DFT results

transition-state theory on r²SCAN+rVV10 gives the ligand transfer F* + PCl3 → Cl* + PFCl2, which hands Cl to a top Zn atom (originally bonded to 4 F and 1 O) on fluorinated wurtzite ZnO (10-10) surface with an F coverage of 11.9 nm⁻² (1.34 nm² slab cell) (remark: this method missed its lab check on barriers; a higher saddle may lie on the way; the barrier may be largely the molecule's release from another site; the surface is metastable, as it has a lower form) a log10 of the rate of crossing the barrier in s⁻¹ (from the gas at 1 Torr, per free site, 150 °C) of 1.6, a log10 of the rate of crossing the barrier in s⁻¹ (from the gas at 1 Torr, per free site, 250 °C) of 1.4, a log10 of the rate of crossing the barrier in s⁻¹ (from the gas at 1 Torr, per free site, 350 °C) of 1.3, a log10 of the rate constant of crossing the barrier in s⁻¹ (from the adsorbed state, 150 °C) of 5.9, a log10 of the rate constant of crossing the barrier in s⁻¹ (from the adsorbed state, 250 °C) of 7.1 and a log10 of the rate constant of crossing the barrier in s⁻¹ (from the adsorbed state, 350 °C) of 7.9. transition-state theory on rev-vdW-DF2//r²SCAN+rVV10 predicts that the etch step (*O)SiF3 + Cl2(g) → *OCl + SiClF3(g) (Cl2 breaking the last Si-O back bond; once the site has reacted with 2 HF) on α-cristobalite SiO2(101) with 4.9 NH2 per nm² (1.63 nm² cell) (remark: r2SCAN+rVV10 missed its lab check on barriers; a lower path may exist; the surface is metastable, as it has a lower form) has a log10 of the rate of crossing the barrier in s⁻¹ (from the gas at 1 Torr, per free site, 25 °C) of -40.5, a log10 of the rate of crossing the barrier in s⁻¹ (from the gas at 1 Torr, per free site, 250 °C) of -22.3, a log10 of the rate of crossing the barrier in s⁻¹ (from the gas at 1 Torr, per free site, 600 °C) of -12.5, a log10 of the rate constant of crossing the barrier in s⁻¹ (from the adsorbed state, 25 °C) of -38.9, a log10 of the rate constant of crossing the barrier in s⁻¹ (from the adsorbed state, 250 °C) of -17.0 and a log10 of the rate constant of crossing the barrier in s⁻¹ (from the adsorbed state, 600 °C) of -5.4. transition-state theory on HSE06-D3(BJ)//r²SCAN+rVV10 gives the reaction O-GaMe2* + H2O → O-GaMe(OH)* + CH4 (co-reactant's ligand exchange; following O-H* + GaMe3 → O-GaMe2* + CH4; the grafted Ga is bonded to one O and one OH of the surface) on monoclinic HfO<sub>2</sub>(-111) hydroxylated to 2.3 terminal OH/nm² and 2.3 bridging OH/nm² (A<sub>cell</sub> = 1.31 nm²) (remark: r2SCAN+rVV10 missed its lab check on barriers; a higher saddle may lie on the way; the barrier may be largely the molecule's release from another site) a log10 of the rate of crossing the barrier in s⁻¹ (from the gas at 1 Torr, per free site, 400 °C) of 1.9, a log10 of the rate constant of crossing the barrier in s⁻¹ (from the adsorbed state, 100 °C) of -3.8, a log10 of the rate constant of crossing the barrier in s⁻¹ (from the adsorbed state, 200 °C) of -0.4, a log10 of the rate constant of crossing the barrier in s⁻¹ (from the adsorbed state, 300 °C) of 1.8 and a log10 of the rate constant of crossing the barrier in s⁻¹ (from the adsorbed state, 400 °C) of 3.4. transition-state theory on RPBE//r²SCAN+rVV10 gives the etch step CF4(g) → CF3 (on 1 Mg and 1 O) + F (on 1 Mg), with the surface's Mg-O parted (CF4 breaking its C-F bond) on (100) face of MgO with no preadsorbed species (A<sub>cell</sub> = 1.41 nm²) (remark: not checked against measurements; a lower path may exist) a log10 of the rate of crossing the barrier in s⁻¹ (from the gas at 1 Torr, per free site, 25 °C) of -44.3, a log10 of the rate of crossing the barrier in s⁻¹ (from the gas at 1 Torr, per free site, 250 °C) of -24.6 and a log10 of the rate of crossing the barrier in s⁻¹ (from the gas at 1 Torr, per free site, 600 °C) of -13.8. transition-state theory on RPBE//r²SCAN+rVV10 predicts that the etch step (*N)SiF3 + CHF3(g) → *N(CHF2) + SiF4(g) (CHF3 breaking the last Si-N back bond; once the site has reacted with 2 HF) on β-Si3N4(0001) with 6.0 NH2 and 6.0 NH per nm² (1.50 nm² cell) (remark: r2SCAN+rVV10 missed its lab check on barriers) has a log10 of the rate of crossing the barrier in s⁻¹ (from the gas at 1 Torr, per free site, 25 °C) of -62.9, a log10 of the rate of crossing the barrier in s⁻¹ (from the gas at 1 Torr, per free site, 250 °C) of -35.6 and a log10 of the rate of crossing the barrier in s⁻¹ (from the gas at 1 Torr, per free site, 600 °C) of -20.9. transition-state theory on rev-vdW-DF2//r²SCAN+rVV10 predicts that the reaction NH2* + N2H4 → NHNH2* + NH3 (surface group's replacement) on GaN(10-10) fully covered by NH<sub>2</sub> on the top Ga sites and H on the top N sites, one per site (in-plane supercell area 0.99 nm²) (remark: not checked against measurements; a lower path may exist) has a log10 of the rate of crossing the barrier in s⁻¹ (from the gas at 1 Torr, per free site, 100 °C) of -16.1, a log10 of the rate of crossing the barrier in s⁻¹ (from the gas at 1 Torr, per free site, 200 °C) of -12.5, a log10 of the rate of crossing the barrier in s⁻¹ (from the gas at 1 Torr, per free site, 300 °C) of -10.1, a log10 of the rate of crossing the barrier in s⁻¹ (from the gas at 1 Torr, per free site, 400 °C) of -8.4, a log10 of the rate constant of crossing the barrier in s⁻¹ (from the adsorbed state, 100 °C) of -10.8 and a log10 of the rate constant of crossing the barrier in s⁻¹ (from the adsorbed state, 200 °C) of -5.9. transition-state theory on ωB97M-V//r²SCAN+rVV10 predicts that the ligand transfer F* + B(OCH3)3 → OCH3* + BF(OCH3)2, which hands OCH3 to a top La atom (originally bonded to 9 F) on (0001) facet of LaF<sub>3</sub> (1.33 nm² slab cell) (remark: r2SCAN+rVV10 missed its lab check on barriers; a higher saddle may lie on the way; a lower path may exist; the products lie above the transition state; the saddle covers only a later part of the step) has a log10 of the rate of crossing the barrier in s⁻¹ (from the gas at 1 Torr, per free site, 250 °C) of -1.0, a log10 of the rate of crossing the barrier in s⁻¹ (from the gas at 1 Torr, per free site, 350 °C) of -1.0, a log10 of the rate constant of crossing the barrier in s⁻¹ (from the adsorbed state, 150 °C) of -1.5, a log10 of the rate constant of crossing the barrier in s⁻¹ (from the adsorbed state, 250 °C) of 1.3 and a log10 of the rate constant of crossing the barrier in s⁻¹ (from the adsorbed state, 350 °C) of 3.1. transition-state theory on RPBE//r²SCAN+rVV10 predicts that the reaction Si-H* + ZnEt2 → Si-ZnEt* + C2H6 (ligand exchange on a hydrogen-ended surface) on H-saturated 4H-SiC(0001) surface, one H per top Si (A<sub>cell</sub> = 0.98 nm²) (remark: not checked against measurements; on the hexagonally stacked one of this polytype's two terraces) has a log10 of the rate of crossing the barrier in s⁻¹ (from the gas at 1 Torr, per free site, 100 °C) of -29.0, a log10 of the rate of crossing the barrier in s⁻¹ (from the gas at 1 Torr, per free site, 200 °C) of -22.5, a log10 of the rate of crossing the barrier in s⁻¹ (from the gas at 1 Torr, per free site, 300 °C) of -18.3 and a log10 of the rate of crossing the barrier in s⁻¹ (from the gas at 1 Torr, per free site, 400 °C) of -15.3.